Q: What does HSE06+D3(BJ) give for Mo2ReS3Se2Te in Cm?
A: The density of electronic states g(E) within roughly 0.4 eV on either side of the Fermi level is 0.344 states/eV per atom.

Q: What does DFT-PBEsol give for In2Te3 in P21/m (in the unit cell of Sc2Te3) (remark: without LO-TO splitting)?
A: The highest phonon wavenumber at q = 0 (without LO–TO splitting) is 167 cm⁻¹.